Simulation summary

Formula; Symmetry; System; Functional; Remark; Result
beta-gallium(III) oxide; C2/m, #12; nitrogen in an interstitial position, charge 0, spin 1/2, about C1 symmetry, nucleus: N with 1 O at 1.32 Å and 2 Ga at 1.89 to 1.94 Å, part of the defect and with the most spin; HSE06; -; "isotropic ¹⁴N hfcc 30.4 MHz; b(¹⁴N) in A∥ = a + 2b 35.7 MHz; ¹⁴N nuclear quadrupole coupling constant -4.21 MHz; EFG asymmetry parameter η 0.83; Voronoi atomic spin population ρ 0.670 electrons; s-projected spin magnetization within the atom's PAW sphere 0.019 electrons"
alpha-aluminum oxide; R-3c, #167; platinum on the aluminum site, direction-averaged, defect charge +1, carrier-phonon scattering not included; r²SCAN + T-matrix and Boltzmann transport; "this method missed its lab check on dopants that give free carriers; the defect's scattering is probably a little low"; "defect density threshold for 10% suppression of κph at T = 300 K 1.4e+19 cm⁻³; defect density threshold for 50% suppression of κph at T = 300 K 2.3e+20 cm⁻³"
tantalum nitride (TaN); P-6m2, #187; ruthenium on the tantalum site; r²SCAN; -; "partial charge on ruthenium from Bader analysis 0.34 e; magnetic moment on the Ru atom 0.0 μB; trace of the relaxation volume tensor -0.6 Å³; closest Ru-N contact 2.17 angstrom; closest Ru-Ta contact 2.69 angstrom"
O at the Σ5 (310)[001] symmetric tilt grain boundary in fcc Cu; -; interstitial, 4.95 solute atoms per nm²; r²SCAN; -; "min. O-Cu interatomic distance, d_min 1.93 angstrom; oxygen solute charge by Bader partitioning -1.13 e; expansion normal to the boundary relative to the clean boundary 0.50 angstrom"
beta-silicon nitride; -; oxygen-hydrogen pair (Oᵢ–Hᵢ), total magnetic moment 0 μB for q = +1 and 1 μB for q = 0; DD-r²SCAN; "one charge is never the lowest (negative U); such barriers missed their lab check, and real ones can be far lower"; classical hole trapping barrier from configuration-coordinate potential energy curves, defect charge 0 before capture 0.26 eV
gas-phase dissociative electron attachment e⁻ + Mo(CO)4(NMe3) → Mo(CO)3(NMe3)⁻ + CO; -; -; r²SCAN-D4//ωB97X-D3(BJ); not checked against measurements; thermochemical threshold at 0 K 0.88 eV
a-HfO₂ with an OH site density of 6.7 sites/nm²; -; "reaction [C2H5S]* + Hf(NMe2)4 → NMe2* + [C2H5S]Hf(NMe2)3 (Hf(NMe2)4 = tetrakis(dimethylamido)hafnium) at a full inhibitor layer of ethanethiol (bound by EtSH + OH* → C2H5S* + H2O; 3.3 per nm²), 1.19 nm² periodic slab model"; optB88-vdW//r²SCAN+rVV10; "not checked against measurements; one patch of a glass that a learned potential made"; overall reaction energy, separated reactants to separated products 0.19 eV
amorphous In-Ga-Zn-O (In:Ga:Zn = 1:1:2); -; "In atom (bonded to 5 O; 3.82 Å from the defect) at an O vacancy (charge 0; the missing O was bonded to 1 Ga and 2 Zn; nearest metals Ga at 1.5 Å, Zn at 1.6 Å, Zn at 1.7 Å, Zn at 3.2 Å and Ga at 3.3 Å)"; LAK on r²SCAN geometries; "such values missed their lab check, which had only other elements; a learned potential made the glass"; ¹¹⁵In nuclear quadrupole coupling constant (C_Q) -273 MHz
α-cristobalite SiO2(101) with 4.9 single silanols per nm²; -; "reaction O-SiH(NMe2)2* → O-SiH(NMeCH2)* + HNMe2 (hydrogen transfer between ligands; following O-H* + SiH(NMe2)3 → O-SiH(NMe2)2* + HNMe2; the grafted Si is bonded to one O of the surface), 1.63 nm² cell"; HSE06-D3(BJ)//r²SCAN+rVV10; "not checked against measurements; a lower path may exist"; barrier height 2.60 eV
Hf₀.₅Zr₀.₅O₂ (polar orthorhombic Pca2₁) doped with Sc on 6.25% of the cation sublattice and charge-balanced by vacancies on 1.56% of O sites; -; uniform switching with polar-spacer interchange, (001) film, ε_biax = -1%, one quasirandom Hf₁₅Zr₁₅Sc₂O₆₃ cell; HSE06 on r²SCAN+rVV10 geometries; -; calculated band-gap energy (at the transition state) 5.43 eV
gas-phase reaction Hf(CH3)2Cp2 + HOSiH2OSiH2OH → Hf(OSiH2OSiH2OH)(CH3)Cp2 + CH4; -; "path: proton relay through the neighboring OH; second reactant: a molecular model of a pair of neighbouring silanols; surface modeled: silica"; transition-state theory with Eckart tunneling on PW6B95-D3(BJ)//ωB97X-D3(BJ); "not checked against measurements; the direct proton transfer may be lower"; "log10 of the high-pressure-limit rate constant (cm³ molecule⁻¹ s⁻¹) at 100 °C -17.9; log10 of the high-pressure-limit rate constant (cm³ molecule⁻¹ s⁻¹) at 200 °C -17.9; log10 of the high-pressure-limit rate constant (cm³ molecule⁻¹ s⁻¹) at 300 °C -17.9; log10 of the high-pressure-limit rate constant (cm³ molecule⁻¹ s⁻¹) at 400 °C -17.8"
4H-SiC; P63mc; interstitial C, 4H polytype, charge +2, Cs symmetry, local vibrational mode: the highest of 2, mainly a stretch of C-C; r²SCAN; -; "harmonic isotopic shift Δν relative to ¹²C on ¹³C labeling of the defect's C atom -33.8 1/cm; harmonic isotope shift ν(¹³C) − ν(¹²C) for one C neighbor 1.27 Å from the defect's C -33.8 1/cm"
electron-attachment-induced cleavage of vapor-phase BF₂Br into neutral BF₂ and the atomic bromine anion; -; -; r²SCAN-D4//ωB97X-D3(BJ); not checked against measurements; thermochemical threshold at 0 K 1.00 eV
low-density a-InGaZnO₄ (ρ = 5.53 g/cm³); -; O atom (bonded to 1 In, 1 Ga and 2 Zn at 1.91 to 2.15 Å), defect-free quenched configuration #5; r²SCAN with semicore states; "such values missed their lab check; a learned potential made the glass"; ¹⁷O quadrupolar coupling constant C_Q 2.06 MHz
disilicon dinitride oxide (Si₂N₂O); Cmc2₁, #36; hydrogen-vacancy pair (Hᵢ–V_O), charge -2, C1 symmetry, local vibrational mode: the only one, mainly a stretch of Si-H; r²SCAN; the neighbours' giving way would lower it by roughly 3%; "single-mode anharmonic fundamental ν01 1771 1/cm; first-overtone band position including anharmonicity 3493 1/cm; anharmonic fundamental ν01 after H → D isotopic substitution 1280 1/cm; anharmonic H/D frequency ratio 1.384; (ν_anh − ν_harm)/ν_harm -2.9 %"
bare Ru(0001) surface; -; "reaction Hf(NMe2)4 → C8H23HfN4* + H* (by C-H scission; Hf(NMe2)4 = tetrakis(dimethylamido)hafnium) at a full inhibitor layer of CF3COOH (bound by CF3COOH → C2O2F3* + ½ H2; 6.3 per nm²), less one molecule per cell,, 1.57 nm² slab cell, gas phase at 10 Pa"; transition-state theory on r²SCAN+rVV10; "not checked against measurements; with estimated vibrations"; "base-10 logarithm of the reverse rate coefficient in s⁻¹ at 250 °C 2.3; log10 γ (γ = reaction probability per collision) at 250 °C -9.4"
amorphous In-Ga-Zn oxide (In:Ga:Zn = 2:1:1); -; "O atom (bonded to 2 In and 2 Zn; 2.64 Å from the defect) at an O vacancy holding one H (charge +1; as H on metal; the missing O was bonded to 2 In, 1 Ga and 1 Zn; nearest metals In at 2.1 Å, Zn at 2.2 Å, In at 2.2 Å, Ga at 2.5 Å and Zn at 3.0 Å)"; HSE06 on r²SCAN geometries; "such values missed their lab check; a learned potential made the glass"; ¹⁷O quadrupolar coupling constant C_Q -1.28 MHz
gas-phase reaction TiCl2(OiPr)2 → TiCl2(OiPr) + OiPr; -; -; ωB97M-V//PBE0-D3(BJ); "not checked against measurements; unsure, as CCSD(T) disagrees"; "bond dissociation enthalpy, ΔH_298 382.1 kJ/mol; reaction Gibbs free energy at 298 K and 1 bar 323 kJ/mol; reaction Gibbs free energy at 500 K and 1 bar 280 kJ/mol; reaction Gibbs free energy at 700 K and 1 bar 237 kJ/mol"
Al(CH₃CH(CH₂)CH₃)2F(ads) on aluminum/cobalt-terminated CoAl(110); -; -; rev-vdW-DF2; some starts fell apart, so it may be short-lived; "d_min(Al–Co), adsorbate Al to surface Co 2.48 angstrom; minimum Al-Al bond length between adsorbate and surface 2.89 angstrom; d_min(F–Al), adsorbate F to surface Al 1.88 angstrom; length of the longest Al-C bond within the adsorbed species 2.01 angstrom; maximum C–C bond distance in the adsorbate 1.53 angstrom; intra-adsorbate C–H bond length 1.16 angstrom"
Li2Ca; Fd-3m; r2SCAN structure; PBEsol; -; "G/A (ballistic) across (001) 0.670 ×10¹⁵ S/m²; G/A (ballistic) across (110) 0.675 ×10¹⁵ S/m²; G/A (ballistic) across (111) 0.657 ×10¹⁵ S/m²"
reaction Pt(MeCp)(CH3)3* + H* → Pt(CH3)3* + MeCpH* on Si-terminated PtSi(011) (axes b < a < c); -; MeCpH: 1-methylcyclopentadiene; RPBE//rev-vdW-DF2; this method puts whole depositions too far uphill; surface reaction energy ΔE, each adsorbate in its own cell -1.63 eV
silver cluster (n = 6) on a bare InP(110) substrate; -; most stable 3D or vertical isomer; r²SCAN+rVV10; -; "r_min(Ag-Ag) within the cluster 2.64 angstrom; closest contact with a surface P atom 2.38 angstrom; Σq_Bader over the cluster atoms 0.15 e; Hirshfeld-partitioned net spin moment on the supported cluster 0.0 μB; E_adh (vs. isolated cluster at its as-adsorbed geometry, positive if bound) 7.26 eV"
amorphous oxide of In and Ga in the atomic ratio 3:1; -; O atom (neighbours Ga at 1.91 Å (which has 4 O), Ga at 1.98 Å (4 O), In at 2.23 Å (5 O), In at 2.27 Å (5 O)), quenched structure 1, no defects, broadening of 1 eV, energy axis shifted so the ZnO peak matches experiment; LAK with a full core hole on r²SCAN geometries; "such values missed their lab check; a learned potential made the glass"; "O K-edge onset energy (σ = 0.25 Mb) 532.61 eV; normalized first moment of the O K-edge XAS spectrum over 528–548 eV 538.32 eV; O K-edge XAS peak position (1st of 2 peaks) 534.9 eV; photon energy of O K-edge absorption peak 2 of 2 538.4 eV"
amorphous carbon hydrogenated to 36 at.% H (model composition C₉₆H₅₄); -; reaction C=C + H2O → C(OH)-CH of one molecule with one C=C bond, at one 1.34 Å bond picked for a low transition state, with the attacked C bonded to 3 C, and the double bond's other C to 1 H and 2 C at angles of 116° and 128° to the bond, in the product; r²SCAN+rVV10; the glass is a bond-switching model; "distance from the attacked C to the double bond's other C 1.55 Å; C–O_mol distance at the attacked C 1.46 angstrom; d(O_molecule–H_transferred) 2.22 angstrom; distance from the double bond's other C to the transferred H 1.10 Å"
SiCl* + H* → HCl* + Si* on the silicon-terminated (110) surface of Mo₅Si₃; -; -; r²SCAN+rVV10//rev-vdW-DF2; not checked against measurements; surface reaction energy ΔE, each adsorbate in its own cell 1.92 eV
atomic Cl adsorbed on a free monolayer of MoS2, with one top S in 16 missing; -; surface coverage 0.72 /nm²; RPBE-D3//r²SCAN+rVV10; not checked against measurements; "ΔE_ads (negative means binding) -2.85 eV; adsorption energy referenced to half a gas-phase Cl₂ molecule -1.56 eV"
electron-attachment-induced cleavage of vapor-phase RhCl₂Br into neutral RhClBr and the atomic chlorine anion; -; -; CCSD(T)//ωB97X-D3(BJ); "not checked against measurements; a ground state's spin is unsure"; thermochemical threshold at 0 K -1.34 eV
ruthenium aluminide (RuAl); Pm-3m, #221; (2 -1 1)-oriented surface, unreconstructed, vicinal to Al-ended (100), third lowest-energy edge termination in PBEsol at midway chemical potentials, whose least coordinated atom is Ru with 8 neighbours, with 1 fewer Al atom per period than the crystal and its terraces would have; RPBE on rescaled PBEsol geometries; not checked against measurements; work function 4.42 eV
TaF₂* + H* -> TaF* + HF* step on the Si-terminated TaSi₂(10-12) slab; -; -; rev-vdW-DF2; "the saddle is only one stage's, and another may be higher; DFT didn't follow the whole path"; "transition-state Ta–F bond length for the bond being broken 2.16 angstrom; dTS(F-H), forming bond 1.23 angstrom; ν_imag of the transition state (magnitude, slab frozen) 1009 1/cm; net Bader charge on the adsorbate in the activated complex 0.40 e; zero-point energy correction to the forward activation energy -0.09 eV"
the gas-phase reaction [AlCl2Br]2 → 2 AlCl2Br; -; -; ωB97M(2)//PBE0-D3(BJ); -; ΔH_diss(298 K) 124.6 kJ/mol
aqueous conversion of [In(CHN4)(H2O)5]²⁺ (octahedral, singlet, ligand bound by 1 ring N) to [In(CH2N4)(OH)(H2O)4]²⁺ (octahedral, singlet, ligand bound by 1 ring N, protonated at ring N); -; "balanced by liquid water; ligand, in any protonation state: tetrazolate"; LC-ωPBE-D3(BJ)/SMD//B3LYP-D4 with no outer waters; not checked against measurements; standard Gibbs free energy change at 25 °C 4.2 kJ/mol
the gas-phase dissociative ionization e⁻ + Me2NNH2 → CH3NNH2 + CH3⁺ + 2 e⁻; -; parent molecule: 1,1-dimethylhydrazine; B2GP-PLYP-D3(BJ)//ωB97X-D3(BJ); this method's mean absolute error is over its lab check's limit; thermochemical threshold at 0 K 12.37 eV